* Cs3InP2 (space group Ibam), temperature: 300: Boltzmann equation in PET-MAD, on a structure that the potential relaxed and DFT didn't coherence (tunnelling) conductivity normalised to total κL at 300 K (BTE, MLIP force constants) 11 %, relative contribution of four-phonon processes to the scattering of heat-carrying modes at 300 K, from the Boltzmann transport equation with a machine-learned potential 13 %, phonon mean free path at 50% cumulative lattice thermal conductivity at 300 K (BTE, machine-learning potential) 5.7 nm
* NaGaSnO4 (space group Pmmn), temperature: 300: Boltzmann equation in PET-MAD, on a structure that the potential relaxed and DFT didn't coherence (tunnelling) conductivity normalised to total κL at 300 K (BTE, MLIP force constants) 9 %, relative contribution of four-phonon processes to the scattering of heat-carrying modes at 300 K, from the Boltzmann transport equation with a machine-learned potential 4 %, phonon mean free path at 50% cumulative lattice thermal conductivity at 300 K (BTE, machine-learning potential) 24.5 nm
* Ba3In2O6 (space group I4/mmm), temperature: 300: Boltzmann equation in PET-MAD, on a structure that the potential relaxed and DFT didn't coherence (tunnelling) conductivity normalised to total κL at 300 K (BTE, MLIP force constants) 13 %, relative contribution of four-phonon processes to the scattering of heat-carrying modes at 300 K, from the Boltzmann transport equation with a machine-learned potential 12 %, phonon mean free path at 50% cumulative lattice thermal conductivity at 300 K (BTE, machine-learning potential) 10.2 nm
* F4Li2Pd (space group C2/m), temperature: 300: Boltzmann equation in PET-MAD, on a structure that the potential relaxed and DFT didn't coherence (tunnelling) conductivity normalised to total κL at 300 K (BTE, MLIP force constants) 14 %, relative contribution of four-phonon processes to the scattering of heat-carrying modes at 300 K, from the Boltzmann transport equation with a machine-learned potential 23 %, phonon mean free path at 50% cumulative lattice thermal conductivity at 300 K (BTE, machine-learning potential) 2.8 nm